Simulation summary

Task: estimate the r2SCAN+rVV10 result for 1L-ZrS2 on polar 1L-CuGaP2Se6 (√3×√3 on 1×1, 30° twist, polar layer lattice-matched by strain, its polarization P directed away from ZrS2, contact at its Cu-free surface) (remark: not checked against measurements).
Answer: valence-band offset ΔE_v (ZrS2 minus polar layer) -0.730 eV, vacuum-aligned VBM of ZrS2 (vacuum taken below the polar layer) -6.387 eV, conduction-band offset (CBO) of ZrS2 with respect to the polar layer -0.380 eV and conduction band edge E_c of ZrS2 with respect to the vacuum level beneath the polar layer -4.848 eV

Task: estimate the r2SCAN+rVV10 result for 1L-PtSe2 on polar 1L-CuGaP2Se6 (√3×√3 on 1×1, 30° twist, polar layer lattice-matched by strain, its polarization P directed away from PtSe2, contact at its Cu-free surface) (remark: not checked against measurements).
Answer: valence-band offset ΔE_v (PtSe2 minus polar layer) 0.241 eV, vacuum-aligned VBM of PtSe2 (vacuum taken below the polar layer) -5.430 eV, conduction-band offset (CBO) of PtSe2 with respect to the polar layer 0.627 eV and conduction band edge E_c of PtSe2 with respect to the vacuum level beneath the polar layer -3.851 eV

Task: estimate the rev-vdW-DF2 result for monolayer HfS2 on a polar monolayer of CuInP2Se6 (√3×√3 on 1×1 cells, rotated by 30°, the polar layer strained to fit, the polar layer's dipole towards HfS2, which lies on its side with the Cu) (remark: not checked against measurements; rough, as the gap is nearly or fully closed).
Answer: valence-band offset ΔE_v (HfS2 minus polar layer) -1.057 eV, vacuum-aligned VBM of HfS2 (vacuum taken below the polar layer) -6.706 eV, conduction-band offset (CBO) of HfS2 with respect to the polar layer -0.875 eV and conduction band edge E_c of HfS2 with respect to the vacuum level beneath the polar layer -5.516 eV

Task: estimate the rev-vdW-DF2 result for monolayer SnS2 on a polar monolayer of CuBiP2S6 (√3×√3 on 1×1 cells, rotated by 30°, the polar layer strained to fit, the polar layer's dipole away from SnS2, which lies on its side without the Cu) (remark: not checked against measurements).
Answer: valence-band offset ΔE_v (SnS2 minus polar layer) -0.455 eV, vacuum-aligned VBM of SnS2 (vacuum taken below the polar layer) -6.576 eV, conduction-band offset (CBO) of SnS2 with respect to the polar layer -0.971 eV and conduction band edge E_c of SnS2 with respect to the vacuum level beneath the polar layer -5.058 eV

Q: What does HSE06 on r2SCAN+rVV10 geometries give for monolayer WSe2 on a polar monolayer of CuBiP2Se6 (2×2 on 1×1 cells, the polar layer strained to fit, the polar layer's dipole away from WSe2, which lies on its side without the Cu) (remark: not checked against measurements)?
A: The valence-band offset ΔE_v (WSe2 minus polar layer) is 0.866 eV, the vacuum-aligned VBM of WSe2 (vacuum taken below the polar layer) is -5.223 eV, the conduction-band offset (CBO) of WSe2 with respect to the polar layer is 0.681 eV and the conduction band edge E_c of WSe2 with respect to the vacuum level beneath the polar layer is -3.188 eV.

Task: estimate the optB86b-vdW result for the ML ZrS2/ML Al2Se3 vdW heterostructure (Al2Se3 in the polar α-In2Se3 phase) (1×1 ZrS2 on the tetrahedral side of a 1×1 polar layer strained to match, P toward ZrS2) (remark: not checked against measurements; rough, as the gap is nearly or fully closed).
Answer: valence-band offset ΔE_v (ZrS2 minus polar layer) -1.139 eV, vacuum-aligned VBM of ZrS2 (vacuum taken below the polar layer) -7.444 eV, conduction-band offset (CBO) of ZrS2 with respect to the polar layer -1.577 eV and conduction band edge E_c of ZrS2 with respect to the vacuum level beneath the polar layer -6.347 eV